First-principles data

Compound & System & Functional & Remark & Net spin on all the Au atoms [electrons] & Net spin on all the O atoms [electrons] & Net spin on all the Sr atoms [electrons] & Net spin on all the Ti atoms [electrons] \\
\hline
antiferrodistortive STO & Au incorporated on the Ti sublattice (Au$_{Ti}$), q = 0, S = 1/2, approximately C1 symmetry & r2SCAN on HSE06 geometries & this charge is never the stable one; some of the distortion may be the host's own & 0.41 & 0.50 & -0.01 & 0.10 \\